Calculated properties

At the r2SCAN+U level, triclinic FeTiO3 (P-1, No. 2) shows a peak shear stress of the perfect crystal on (001) along the a axis of 1.88 GPa and a shear strain at peak stress of 4 %.
At the r²SCAN level, tetragonal Cd2MnTe3 (I-4m2, No. 119) (plane: (0 0 1), along: 1 0 0) shows a peak shear stress of the perfect crystal on (001) along the a axis of 4.76 GPa and a shear strain at peak stress of 34 %.